First-principles data

trigonal Cs9Sc20S32 (P-3m1) | r2SCAN+rVV10 | net magnetization: 0.00 μ_B/atom
Ta4TeSe4S3 (R3m) | r2SCAN+D4 | E_exf per unit area: 15.8 meV/Å^2 | exfoliation energy without dispersion correction: 3.6 meV/Å^2
orthorhombic YPtNbO6 (Pna21) | r²SCAN | bulk modulus B: 184 GPa
orthorhombic RbCu2VSe2S2 (Ama2), (010)-oriented surface | r²SCAN | ionisation energy: 4.22 eV